InGaZnO4 (indium gallium zinc oxide) (P2/m), O(i)–Ga(Zn), Ga and Zn ordered in rows, charge 0, spin 1/2, about C1 symmetry, nucleus: Zn with 6 O at 2.00 to 2.29 Å, 2.29 Å from the atom with the most spin by DD-PBE0 on HSE06 geometries (remark: this charge is never the stable one; the isotropic part lacks core polarization) -> isotropic ⁶⁷Zn hyperfine coupling a -10.6 MHz, axial ⁶⁷Zn hyperfine coupling b (A∥ = a + 2b) 2.14 MHz
amorphous SiO2 with 4.1 OH/nm², reaction O-[C4H12NSi]* + Ru(EtCp)2 → O-Ru(EtCp)* + [C4H12NSi]EtCp (Ru(EtCp)2 = bis(ethylcyclopentadienyl)ruthenium) at a full inhibitor layer of bis(dimethylamino)dimethylsilane (bound by SiMe2(NMe2)2 + H* → SiC4H12N* + C2H7N; 2.1 per nm²), less one molecule per cell,, 1.45 nm² cell by r2SCAN+rVV10 (remark: not checked against measurements; a higher saddle may lie on the way; an unconfirmed saddle; one patch of a glass that a learned potential made; the reference layer relaxed to a lower form; the slab has a lower form) -> transition-state energy (relative to the separated reactants) 2.99 eV, activation barrier (from the adsorbed state) 3.96 eV